scalar-relativistic Hartree-Fock run on isolated system of one neutral germanium atom and one neutral indium atom, lowest electronic state found, relative to the separate atoms (remark: not checked against measurements) finished: potential energy of interaction with the atoms 2.4 Å apart = -0.990 eV
scalar-relativistic ωB97M-V run on isolated system of one neutral aluminum atom and one neutral iridium atom, lowest electronic state found, relative to the separate atoms (remark: not checked against measurements; lacks spin-orbit coupling, which matters here) finished: potential energy of interaction with the atoms 0.9 Å apart = 180.1 eV, potential energy of interaction with the atoms 1 Å apart = 112.5 eV, potential energy of interaction with the atoms 1.1 Å apart = 70.46 eV, potential energy of interaction with the atoms 1.2 Å apart = 43.82 eV, potential energy of interaction with the atoms 1.3 Å apart = 26.84 eV, potential energy of interaction with the atoms 1.4 Å apart = 15.94 eV
scalar-relativistic MP2 run on isolated system of one neutral osmium atom and one neutral bismuth atom, lowest electronic state found, relative to the separate atoms (remark: not checked against measurements; lacks spin-orbit coupling, which matters here) finished: potential energy of interaction with the atoms 1.2 Å apart = 158.5 eV, potential energy of interaction with the atoms 1.3 Å apart = 103.4 eV, potential energy of interaction with the atoms 1.4 Å apart = 67.06 eV, potential energy of interaction with the atoms 1.5 Å apart = 42.83 eV, potential energy of interaction with the atoms 1.8 Å apart = 9.410 eV, potential energy of interaction with the atoms 2 Å apart = 1.264 eV
scalar-relativistic LDA run on isolated system of one neutral fluorine atom and one neutral sodium atom, lowest electronic state found, relative to the separate atoms (remark: not checked against measurements) finished: potential energy of interaction with the atoms 1.4 Å apart = -1.670 eV, potential energy of interaction with the atoms 1.5 Å apart = -3.565 eV